First-principles data

Compound; Case; Theory; Remark; Binding energy (positive if bound) relative to interstitial F 7.3 Å into the 4H-SiC (Fermi level at the VBM of 4H-SiC) [eV]; Binding energy (positive if bound) relative to interstitial F 7.3 Å into the 4H-SiC (Fermi level at mid-gap of 4H-SiC) [eV]; Binding energy (positive if bound) relative to interstitial F 7.3 Å into the 4H-SiC (Fermi level at the CBM of 4H-SiC) [eV]
near-interface Si dangling bond (three Si–C back bonds) in polar-face 4H-SiC/SiO₂ after F addition; 0.8 Å into the 4H-SiC from interface 1, the Si face, (0001), of 4H-SiC against SiO2; HSE06; "one site in one model; the site was built around H, so may be tight; a lower structure may be missing; not checked against measurements"; 3.91; 6.11; 4.61